PBEsol predicts that Cu2ZnGeTe4 (I-4, #82) (-1.5% (001) biaxial strain, out-of-plane dimension fixed) has a strain energy Es of 4.778 meV per atom and a direction-averaged in-plane stress σip (positive for tension) of -1.994 GPa.
PBEsol predicts that Ba2HfZrO6 (P4/mmm) (-0.8% biaxial strain in the (001) plane) has a strain energy Es of 2.372 meV per atom and a direction-averaged in-plane stress σip (positive for tension) of -3.125 GPa.